Computed values

At the HSE06-D3(BJ)//r2SCAN+rVV10 level, the reaction Zn* + GeCl4(g) → [1 Ge in Zn's place, with 2 Cl adsorbed]* + ZnCl2(g) at a top Zn atom (originally bonded to 3 O) on clean wurtzite ZnO(10-10) surface (A = 1.34 nm² per surface cell) (remark: not checked against measurements) shows a reaction energy of the conversion of -1.88 eV.